Within DFT (r2SCAN), migration of the N interstitial in Nb (Im-3m) (at the highest saddle for diffusion in three dimensions, N next to 4 Nb) is found to have a lower N vibrational frequency ħω normal to the jump path in a rigid host lattice of 66 meV and a higher N vibrational frequency ħω normal to the jump path in a rigid host lattice of 66 meV.
Nitrogen trapped by the nickel vacancy in Ni3Si (Pm-3m) (N next to 5 Ni) was studied in DFT (r2SCAN), where its lowest of the three local vibrational mode energies of N (host atoms fixed) equals 57 meV, its N vibrational energy ħω (middle of three modes, frozen host lattice) equals 94 meV and its highest vibrational mode energy ħω of N (host atoms fixed) equals 94 meV.
A N interstitial in Co (Fm-3m) (ferromagnetic, most stable site, N next to 6 Co) was studied in RPBE, where its lowest of the three local vibrational mode energies of N (host atoms fixed) equals 64 meV, its N vibrational energy ħω (middle of three modes, frozen host lattice) equals 64 meV and its highest vibrational mode energy ħω of N (host atoms fixed) equals 64 meV.